Simulation summary

According to SOGGA, CoFe3Ni (Cmcm) has a net magnetization of 1.94 μB per atom. According to PBEsol+SOC, Co4CuNb (F-43m) has a net magnetization of 0.50 μB per atom. At the AM05 level, CoFe2 (I4/mmm) (at p = 4 GPa) shows a net magnetization of 2.29 μB per atom. At the r²SCAN level, Gd2Si2O7 (C2/m) (-0.75% biaxial strain in the (100) plane) shows a net magnetization of 1.27 μB per atom.